Calculated properties

BaAgScTe3 (Cmcm); r2SCAN+rVV10; volume: 30.3 Å³/atom
CoRh4Ge2 (P4/mmm); r2SCAN meta-GGA; bulk modulus: 209 GPa
CaSn3Te4 (I4_132); r2SCAN meta-GGA; net magnetic moment: 0.00 μB/atom
CdBe3Te4 (I-42m); r2SCAN meta-GGA; shear modulus: 31 GPa; Young's modulus: 78 GPa